We ran ωB97M-V//ωB97X-D3(BJ) on the electron-induced dipolar dissociation of gaseous MoO$_{2}$F into O⁻ and MoOF⁺ (remark: not checked against measurements; unsure, as CCSD(T) disagrees) and found that its thermochemical threshold energy at 0 K is 13.02 eV.
When the etch step (*N)2(*NH)SiF + H2O(g) → (*N)(*NH)SiF(OH) + *NH (H2O breaking the Si-N back bond (to *N)) on β-Si$_{3}$N$_{4}$(0001) with 6.0 × 10¹⁴ OH/cm² and 6.0 × 10¹⁴ NH/cm² (cell area 1.50 nm²) is calculated with RPBE//r²SCAN+rVV10 (remark: not checked against measurements; the surface is metastable, as it has a lower form), the adsorption energy before reaction (negative if bound) is -0.17 eV, the reaction energy (from the separated reactants to the product) is 1.26 eV and the reaction energy (from the separated reactants to the product, at the best site found) is 0.51 eV.
When the reaction In* + F* + Si(CH3)3(OCH3)(g) → In(OCH3)* + SiF(CH3)3(g) at a top In atom (originally bonded to 6 F) on InF$_{3}$ (01$\bar{1}$2) (1.17 nm² supercell) is calculated with RPBE//r²SCAN+rVV10 (remark: not checked against measurements), the reaction energy of the ligand's uptake is -0.28 eV.
When interstitial H near the interface of Si3N4 on Si(001) (0.3 Å into the Si from interface 2, bonded to 1 N at charge +1, bonded to 1 N at charge -1) is calculated with HISS (remark: one site in one model; shallow levels aren't counted; the H stays a proton, with its electrons on the stack's own atoms), the stable charge with the Fermi level at the VBM of Si is 1 e and the stable charge with the Fermi level at the CBM of Si is 0.00 e.
We ran r²SCAN+rVV10 on the reaction SiH2Cl* → SiH2* + Cl* (decomposition of an adsorbed fragment; the group's Cl moves to a surface Ge atom that is three or more bonds from its site, and its Si atom bonds to a surface Ge atom that is two bonds from its site) at the two atoms of one dimer (Ge-SiH2Cl and Sn-Cl) on clean Ge(001)-(2×1) apart from the reaction site (2.56 nm² supercell) (remark: this method missed its lab check on barriers; a higher saddle may lie on the way; a lower path may exist; a state with two lone dangling bonds may have a lower, spin-polarized form; other bonds change too) and found that its activation barrier is 1.22 eV and its reverse barrier is 0.75 eV.
We ran HSE06 on r²SCAN geometries on InAs (F-43m) with S on 6.25% of the As sites (1.1×10²¹ cm⁻³) (periodic array of neutral dopants, at the undoped r2SCAN+rVV10 lattice, no spin-orbit coupling) (remark: this method missed its lab check) and found that its calculated change in the band gap on doping (between the host-like band edges) is -0.085 eV.
We ran rev-vdW-DF2//r²SCAN+rVV10 on the reaction Ru(dmbd)(CO)3 → Ru(dmbd)(CO)2* + CO* (dissociative adsorption; dmbd = 2,3-dimethylbutadiene) on adsorbate-free Co(0001) (0.84 nm² supercell) (remark: r2SCAN+rVV10 missed its lab check on barriers) and found that its activation barrier (from the adsorbed state) is 0.12 eV, its transition-state energy (relative to the separated reactants) is -2.44 eV, its reverse barrier is 0.60 eV and its overall barrier (largest rise from any state to a later one) is 0.12 eV.
When 211 MAX phase AlCTa$_{2}$ (r2SCAN-relaxed structure) is calculated with r²SCAN + Boltzmann transport with a constant mean free path (remark: this method missed its lab check; so anisotropic that a polycrystal's value can lie far from the mean), the apparent carrier density from the size of the mean Hall coefficient at 295 K is 2.04 ×10²² cm⁻³ and the Hall mobility at 295 K per nm of mean free path is 2.22 cm²/(V s).